DFT results

[Stillinger-Weber (force field)] Hg2S5Zn3 (R3m, rhombohedral): Voigt–Reuss–Hill shear modulus = 27.79 GPa, Hill-averaged Young's modulus = 75.27 GPa, Hill-averaged Poisson ratio = 0.354, polycrystalline longitudinal sound velocity = 4.620 km/s, polycrystalline shear wave velocity = 2.195 km/s, Debye temperature from elastic wave velocities = 263.1 K
[DFT (PBE)] GaAl4P5 (I-4), (100) surface, 8.7 Å film: electron affinity (EA) = 4.84 eV